Q: What does DFT-LDA give for the (10-10) surface of Ti (P6/mmm) (9.0 Å film)?
A: The average nearest-neighbor distance is 2.611 Å, the distance between the top and bottom atomic planes of the slab is 7.428 Å and the minimum atomic pair distance r_min is 2.516 Å.

Task: estimate the PBE+D3(BJ) result for an ultrathin sheet of rhombohedral BiSbSTe2 (No. 160) (2-layer slab).
Answer: average nearest-neighbor distance 2.928 Å, z_max − z_min of the atomic positions 16.96 Å and mean interlayer spacing ⟨d⟩ 9.730 Å